First-principles data

DFT (LDA) run on TiMoAgCu2 in I4mm, No. 107 (remark: doubtful: it includes the strain energy of another functional's geometry) finished: formation energy = 0.2 eV/atom
rev-vdW-DF2 run on PbCdSe2 in Pmn2_1, No. 31 finished: formation energy = -0.4 eV/atom
DFT-PBE run on Li2HOCl in Pnma, No. 62 finished: formation energy = -1.7 eV/atom
DFT-PBE run on AgSn3 in Cmmm (remark: doubtful: it includes the strain energy of another functional's geometry) finished: formation energy = 0.2 eV/atom